First-principles data

interstitial oxygen in amorphous InGaZnO4 quenched at 270 K/ps, at a site where it rests at charge 0 as a peroxide ion, with O bonded to Ga at 2.10 Å, In at 2.19 Å, Ga at 2.28 Å, and O bonded to In at 2.22 Å, In at 2.24 Å by r²SCAN (remark: a learned potential made the glass; not checked against measurements, and a related check on crystals missed; a single hole may be bound too weakly; one site in one model; includes a lasting rearrangement of the glass) => (0/-) level's depth below the conduction band minimum 1.11 eV, (-/2-) level's depth below the conduction band minimum 0.96 eV, (0/-) level relative to the valence band maximum 0.37 eV, (-/2-) level relative to the valence band maximum 0.52 eV